First-principles data

When TaWCN in P3m1 is calculated with PBEsol, the lowest optical phonon at the zone centre (negative if imaginary) is 163.1 cm⁻¹.

When hexagonal ordered AlSe₀.₅S₀.₅ in No. 187 is calculated with PET-OMat-S+D3(BJ) (machine-learned potential), the lowest optical phonon at the zone centre (negative if imaginary) is 26.47 cm⁻¹.

We ran PBE+D3(BJ) on tetragonal PbO in No. 129 (on the lattice of SnO) and found that its lowest optical phonon at the zone centre (negative if imaginary) is 94.46 cm⁻¹.

When YScO3 in P3m1 is calculated with PBE+D3(BJ), the lowest optical phonon at the zone centre (negative if imaginary) is 155.4 cm⁻¹, the mean electronic relative permittivity is 4.774, the long-wavelength refractive index (mean over directions) is 2.185 and the birefringence (extraordinary less ordinary index) is -0.069.

We ran PET-MAD-S 1.6 (machine-learned potential) on hcp Pd and found that its lowest optical phonon at the zone centre (negative if imaginary) is 71.37 cm⁻¹.

We ran PBEsol on marcasite RuP₂ and found that its lowest optical phonon at the zone centre (negative if imaginary) is 190.3 cm⁻¹.

When Li2RhGa in F-43m is calculated with PBE, the lowest optical phonon at the zone centre (negative if imaginary) is 168.7 cm⁻¹.

We ran PET-OMat-S (machine-learned potential) on cubic Ni₂CoSn in No. 225 and found that its lowest optical phonon at the zone centre (negative if imaginary) is 132.7 cm⁻¹.

When orthorhombic HgZnSeTe in No. 25 is calculated with PBE, the lowest optical phonon at the zone centre (negative if imaginary) is 31.50 cm⁻¹.

When tetragonal ordered InP₀.₅Sb₀.₅ in No. 115 is calculated with PBE, the lowest optical phonon at the zone centre (negative if imaginary) is 49.01 cm⁻¹.

We ran PET-OMat-S (machine-learned potential) on tetragonal FeCoPtNi₅ in No. 123 and found that its lowest optical phonon at the zone centre (negative if imaginary) is 116.3 cm⁻¹.

We ran r2SCAN+D3(BJ) on trigonal ordered MoS₁.₂₅Se₀.₇₅ in No. 156 (-1% biaxial strain in the (0001) plane) and found that its lowest optical phonon at the zone centre (negative if imaginary) is 19.15 cm⁻¹.

We ran LDA on hexagonal RbCl in No. 194 and found that its lowest optical phonon at the zone centre (negative if imaginary) is 37.30 cm⁻¹.

When Zn4WO7 in F-43m is calculated with LDA, the lowest optical phonon at the zone centre (negative if imaginary) is 72.09 cm⁻¹.

When trigonal ordered Cd₀.₅Zn₀.₅O in No. 156 (+2% biaxial strain in the (0001) plane, other dimensions held) is calculated with MACE-MPA-0+D3(BJ) (machine-learned potential), the lowest optical phonon at the zone centre (negative if imaginary) is 69.76 cm⁻¹.

When wurtzite GaN (+1.5% uniaxial strain along [11-20], other dimensions held) is calculated with GFN1-xTB (tight binding), the lowest optical phonon at the zone centre (negative if imaginary) is 96.86 cm⁻¹.

We ran MACE-MPA-0 (machine-learned potential) on Ba2ZrPbO6 in Fm-3m and found that its lowest optical phonon at the zone centre (negative if imaginary) is -110.4 cm⁻¹.

When trigonal Al₃PAs₂ in No. 156 is calculated with PBEsol, the lowest optical phonon at the zone centre (negative if imaginary) is 47.96 cm⁻¹ and the mean electronic relative permittivity is 9.122.

When AlB2 in P6/mmm (-4.5% biaxial strain in the (0001) plane) is calculated with MACE-MPA-0 (machine-learned potential), the lowest optical phonon at the zone centre (negative if imaginary) is 143.6 cm⁻¹.

When orthorhombic In₂GaSb₃ in No. 44 is calculated with optB88-vdW, the lowest optical phonon at the zone centre (negative if imaginary) is 31.35 cm⁻¹.

We ran PBE on cubic BaTiO₃ (-1.6% uniaxial strain along [110]) and found that its lowest optical phonon at the zone centre (negative if imaginary) is -260.2 cm⁻¹.

We ran PBE on InAlO3 in I4/mcm and found that its lowest optical phonon at the zone centre (negative if imaginary) is -262.0 cm⁻¹.

We ran SevenNet-0 (machine-learned potential) on orthorhombic MgSnSeTe in No. 46 and found that its lowest optical phonon at the zone centre (negative if imaginary) is -50.21 cm⁻¹.

When cubic CuAl₂ in No. 225 (on the lattice of PtAl2) is calculated with PET-MAD-S 1.6 (machine-learned potential), the lowest optical phonon at the zone centre (negative if imaginary) is 223.2 cm⁻¹.

When trigonal Pt₂Pd₃Ge₂Sn₃ in No. 156 is calculated with PET-OMat-S (machine-learned potential), the lowest optical phonon at the zone centre (negative if imaginary) is 34.61 cm⁻¹.

When monoclinic CoCu₂Pd₃In₆ in No. 10 is calculated with PET-OMat-S (machine-learned potential), the lowest optical phonon at the zone centre (negative if imaginary) is 38.77 cm⁻¹.

When a 2D sheet of GaTe (+1.5% biaxial strain in its plane) is calculated with r2SCAN, the lowest optical phonon at the zone centre (negative if imaginary) is 46.27 cm⁻¹.

When Au3Ag2Cu2In2 in P3m1 is calculated with MACE-MPA-0 (machine-learned potential), the lowest optical phonon at the zone centre (negative if imaginary) is 32.24 cm⁻¹.

When hexagonal NbP in No. 187 (-2.25% biaxial strain in the (10-10) plane) is calculated with optB88-vdW, the lowest optical phonon at the zone centre (negative if imaginary) is 341.9 cm⁻¹.

We ran EAM (force field) on orthorhombic Fe₉PtPdNi in No. 38 and found that its lowest optical phonon at the zone centre (negative if imaginary) is 55.93 cm⁻¹.

When a 2D sheet of GeSe (+3% biaxial strain in its plane) is calculated with AM05, the lowest optical phonon at the zone centre (negative if imaginary) is 71.53 cm⁻¹.

When fluorite-type CoSi₂ (+4.5% shear strain between [001] and [110]) is calculated with r2SCAN, the lowest optical phonon at the zone centre (negative if imaginary) is 326.9 cm⁻¹.